First-principles data

spinel Y2CdSe4 [Fd-3m] / r2SCAN meta-GGA / reciprocal of the direction-averaged inverse hole effective mass: 0.420 m_e
Mo3NbC2N2 [P3m1, trigonal], phosphorus substituting for nitrogen (next to 3 Mo and 3 Nb), under +1.2% of biaxial strain in the (0001) plane, 1 in 8 / DFT (PBE) / length of lattice vector a: 2.945 Å / unit cell dimension c: 11.56 Å / average bond length at the dopant site (6 nearest neighbors): 2.357 Å / relative change in mean atomic volume: 1.434 %
ThCr2Si2-type Rh2BaAs2 [I4/mmm, tetragonal], (1 0 1) surface plane, 11.5 Å film / DFT (PBE) (remark: doubtful: it includes the strain energy of another functional's geometry) / surface energy per unit area: 0.7 J m-2
Mg4CdS5 [R3m] / MACE-MPA-0 (machine-learned potential) / V/N: 24 A^3/atom
Zn2MgCd3O6 [P31m, trigonal] / HSE06@PBE / theoretical smallest direct gap: 1.762 eV
Ga2TeSe, ultrathin sheet / LAK (remark: doubtful: it includes the strain energy of another functional's geometry) / mixing energy relative to isostructural GaSe and GaTe sheets: 10.65 meV/atom
GaAl5As6 [Pmm2], Sn substituting for As (site 2 of 4), 1 in 12 / revPBE+D3(BJ) / ΔE_sub: 2.0 eV
WTiSi4 [F222, orthorhombic], hafnium substituting for titanium, 1 in 6 / DFT (PBEsol) / ΔE_sub: 0.5 eV